We ran HSE06 on Ca on Ga's site next to P on N's site in wurtzite GaN in P63mc (charge 0, spin 1/2, about C3v symmetry, nucleus: N with 4 Ga at 1.95 to 1.97 Å, 3.13 Å from the atom with the most spin, mean of 3 alike) and found that its smallest-magnitude principal value of the ¹⁴N hyperfine tensor is 4.26 MHz, its ¹⁴N HFC principal value Aii (second largest in magnitude) is 4.33 MHz, its ¹⁴N hyperfine A-tensor eigenvalue with the largest absolute value is 14.1 MHz and its core-polarization contribution to the ¹⁴N isotropic hyperfine coupling constant is -3.21 MHz. When rhodium hexafluoroacetylacetonate Rh(hfac)(CO)2 adsorbate on the Rh(100) surface (hfac: hexafluoroacetylacetonate) is calculated with rev-vdW-DF2, the shortest bond from adsorbate Rh to surface Rh is 2.69 Å, the minimum bond length from adsorbed-species carbon to surface rhodium is 1.95 Å, the minimum bond length from adsorbed-species oxygen to surface rhodium is 2.07 Å, the intramolecular Rh–C bond length of the adsorbed species is 2.03 Å, the longest C-O bond length in the adsorbate is 1.36 Å and the longest Rh-O bond length in the adsorbate is 2.23 Å. When the band of the O-H stretch of hydrogen-bonded OH bonded to Mo (one mode per cell) at the reacting site after the step O-MoO2Cl* + H2O → O-MoO2(OH)* + HCl (earlier: MoO2Cl2 binds at O-H and loses Cl as HCl) on amorphous InGaZnO4 surface with 6.9 OH groups per nm² (simulation cell of 1.2 nm²) is calculated with rev-vdW-DF2 (remark: not checked against measurements; one small patch, and a learned potential made the glass; the product may have lower forms), the IR intensity per cell with the field normal to the surface is 86 km/mol. When the reaction BCl3 → BCl2* + Cl* (dissociative adsorption) on bare Co(0001) facet (surface supercell of 0.84 nm²) is calculated with r2SCAN+rVV10, the Bader net atomic charge on the reacting B atom, transition state is 1.12 e and the Bader net atomic charge on the reacting Cl atom, transition state is -0.56 e. When (001)-oriented polar orthorhombic Hf0.5Zr0.5O2 (space group Pca2_1) between short-circuited titanium-terminated TiN(111) electrodes (8 cation planes thick, ordered alloy, rock-salt TiN strained to fit the film, abrupt single-domain model, polarization counted from cubic fluorite, with Sc in place of all the outermost cations and 1/2 O removed for each outermost cation at its top interface, polarized toward the top interface) is calculated with LDA on r2SCAN+rVV10 geometries (remark: not checked against measurements; a band edge may be pinned at the Fermi level; the film became distorted at an interface), the electric field across the film thickness (negative when opposing the polarisation) is -2.1 MV/cm. We ran HSE06 on the N-N pair (NO–NO) in monoclinic hafnium dioxide (3-fold Hf-coordinated O site (mean distance 2.08 Å) and 3-fold Hf-coordinated O site (mean distance 2.08 Å), total magnetic moment 1 μB for q = +1 and 0 μB for q = 0) (remark: it has rearranged away from the named sites; one charge is never the lowest (negative U); the host also self-traps holes; such energies were too low in their lab check) and found that its Eem for hole capture at q = 0 (vertical, if radiative) is 1.41 eV and its E_opt (vertical), hole photoionization to the valence band from charge +1 is 4.16 eV. When an N vacancy decorated with 2 H atoms in the interfacial region of Al2SiO5 on GaN(0001) (distance from interface 1 1.5 Å, within GaN, (0001) Ga-face in contact with Al2SiO5) is calculated with r2SCAN (remark: one site in one model; its depth differs with its charge; not checked against measurements), the passivation energy gain relative to 2 free H atoms (positive = bound), for charge 0 both with and without the added atoms is 4.81 eV and the passivation energy gain relative to 2 free H atoms (positive = bound), for charge -1 both with and without the added atoms is 4.29 eV. When the etch step (*O)SiF3 + Cl(g) → *O• + SiClF3(g) (Cl• breaking the last Si-O back bond, from the Si side; once the site has reacted with 2 HF) on α-cristobalite SiO2(101) with 4.9 F per nm² (1.63 nm² cell) is calculated with rev-vdW-DF2//r2SCAN+rVV10 (remark: not checked against measurements; without the halogen atom's spin-orbit coupling), the pre-reaction adsorption energy, negative for a bound state is -0.33 eV, the E_rxn, isolated reactants to isolated products is 1.09 eV and the ΔE_rxn (separated reactants → adsorbed products, before desorption) is 0.76 eV.